DFT results

[PET-OMat-S (machine-learned potential)] Nb₂TiC₃ (#12), Si at the C position (site 1 of 2), 1 in 15: substitution energy E_sub = 2.59 eV
[r2SCAN+D3(BJ)] InGa₂AlAs₄ (#160), Zn at the Ga position (site 1 of 4), 1 in 12 (remark: doubtful: it includes the strain energy of another functional's geometry): substitution energy E_sub = 0.84 eV
[LDA] ordered Ga₀.₂₅Sc₀.₇₅N (#25), Cd at the Ga position, 1 in 4 (remark: doubtful: it includes the strain energy of another functional's geometry): substitution energy E_sub = 2.21 eV
[LDA] ZrNbC2 (P4/mmm), Pb substituting for Zr, 1 in 8 (remark: doubtful: it includes the strain energy of another functional's geometry): substitution energy E_sub = 8.23 eV
[PET-OMat-S+D3(BJ) (machine-learned potential)] Cu2ZnSnS4 (I-42m), Bi substituting for Sn, 1 in 4: substitution energy E_sub = 1.17 eV
[LDA] Ga3AlAsP2Sb (Aem2), Hg substituting for Al, 1 in 4 (remark: doubtful: it includes the strain energy of another functional's geometry): substitution energy E_sub = 1.09 eV
[GGA-PBE] baddeleyite-type NbNO (P21/c), Cl substituting for O, 1 in 8 (remark: doubtful: it includes the strain energy of another functional's geometry): substitution energy E_sub = 4.27 eV
[PBE+D3(BJ)] Al₂NP (#160), In at the Al position (4-fold site), 1 in 14: substitution energy E_sub = 2.20 eV
[GGA-PBEsol] Mg₂GeSiN₄ (#4), Ga at the Si position, 1 in 4: substitution energy E_sub = 4.17 eV
[MACE-MPA-0 (machine-learned potential)] Si₇C (#215), P at the Si position (next to 1 C), 1 in 28: substitution energy E_sub = -0.19 eV
[revTPSS] CaF2-type CoSi₂, As at the Si position, 1 in 16 (remark: doubtful: it includes the strain energy of another functional's geometry): substitution energy E_sub = 0.81 eV
[PBE+D3] Cu₂CdSiSe₄ (#82), Bi at the Cd position, 1 in 4 (remark: doubtful: it includes the strain energy of another functional's geometry): substitution energy E_sub = 2.26 eV
[GGA-PBE] Sn2Se3S, Ga substituting for Sn (next to 6 Se) in a sheet, 1 in 12: substitution energy E_sub = 0.68 eV
[LDA] NaZnAs (#129), Ga at the Zn position, 1 in 8 (remark: doubtful: it includes the strain energy of another functional's geometry): substitution energy E_sub = 0.58 eV
[PET-OMat-S (machine-learned potential)] marcasite-type RuSb₂ (#58), Ag at the Ru position, 1 in 8: substitution energy E_sub = 1.39 eV
[GGA-PBE] YAuCu₄ (#216), Sc at the Y position, 1 in 4: substitution energy E_sub = 0.19 eV
[GGA-PBE] rocksalt ScN (#225), O at the N position, 1 in 16: substitution energy E_sub = -3.17 eV
[revTPSS] BaAlSi (#187), La at the Ba position, 1 in 8 (remark: doubtful: it includes the strain energy of another functional's geometry): substitution energy E_sub = -0.46 eV
[PET-MAD-S 1.6 (machine-learned potential)] Mo (Im-3m), Re substituting for Mo, 1 in 32: substitution energy E_sub = 0.14 eV
[GGA-PBEsol] cubic BaSnO₃ (#221), In at the Ba position, 1 in 8: substitution energy E_sub = 5.38 eV
[SCAN] rocksalt VC, Zr at the vanadium position, 1 in 16 (remark: doubtful: it includes the strain energy of another functional's geometry): substitution energy E_sub = 0.21 eV
[GGA-PBE] ordered Si₀.₅Ge₀.₅ (#160), B at the Si position (next to 4 Si), 1 in 16: substitution energy E_sub = 0.93 eV
[LDA] CaMnAsBi (#119), Fe at the Mn position, under +3% of biaxial strain in the (001) plane (on the ordered crystal's own axes), 1 in 10 (remark: doubtful: it includes the strain energy of another functional's geometry): substitution energy E_sub = 0.23 eV
[LDA] Cd₂GaTaP₄ (#25), Ge at the Ga position, 1 in 4 (remark: doubtful: it includes the strain energy of another functional's geometry): substitution energy E_sub = 0.62 eV